Calculated properties

Ba2Ir3SbO12 (C2), 193Ir Mössbauer spectrum
functional: r2SCAN
⟨δ⟩ relative to Ir metal: 0.05 mm/s

Fe₂CoIr₅ (I4/mmm), 193Ir Mössbauer spectroscopy
functional: r2SCAN
⟨δ⟩ relative to Ir metal: 0.54 mm/s

La6Ir3O (Cmc21), 193Ir Mössbauer spectrum
functional: r2SCAN
⟨δ⟩ relative to Ir metal: 3.04 mm/s

V₃WIr₄ (Pmmm), 193Ir Mössbauer spectroscopy
functional: r2SCAN
⟨δ⟩ relative to Ir metal: 1.20 mm/s